DFT results

DFT-r2SCAN run on TaO5As [Pnma] finished: crystallographic density D_x = 5.05 g/cm3, E_compound − E_competing phases = 9 meV atom⁻¹, E_coh per atom = 5.75 eV/atom
DFT-r2SCAN run on CaNi2In2 [C2/m], (001) surface, no spin finished: surface energy per unit area = 1.1 J m-2
DFT-r2SCAN run on LaLuB2O6 [R-3], (10-14) facet finished: valence band maximum below the vacuum level = 6.2 eV
DFT-r2SCAN run on titanium niobium nitride TiNbN2 [P63/mmc] finished: crystallographic density D_x = 6.94 g/cm3, E_coh per atom = 6.77 eV/atom, electronic density of states at the Fermi level N(E_F) = 0.599 per eV per atom